Simulation summary

DFT-r2SCAN gives UMoO6 [P21/c] a per-atom electron population of the occupied U(6d) states of 1.6, a mean energy of the filled uranium 6d states measured from the valence band edge of -3.13 eV, a per-atom electron population of the occupied U(5f) states of 2.6, a mean energy of the filled uranium 5f states measured from the valence band edge of -1.64 eV, a per-atom electron population of the occupied Mo(4d) states of 3.4 and a mean energy of the filled molybdenum 4d states measured from the valence band edge of -3.64 eV.